DFT results

Q: What does r2SCAN on r2SCAN+rVV10 geometries give for an O atom (in a molecule with no bond to the surface; bonded to C and Si; accepting an H bond from O) of intact adsorbed SiMe3(OEt) on a-SiO2 (4.1 OH/nm²) (adsorption density 0.69 nm⁻²) (remark: one small patch, and a learned potential made the glass; the surface is metastable, as it has a lower form)?
A: The ground-state q_Bader(O) is -1.39 e, the q_Bader(O) with the core hole (hole charge included) is -0.80 e and the ΔN_Bader of the adsorbate (core-hole state minus ground state, overestimates charge transfer) is 0.08.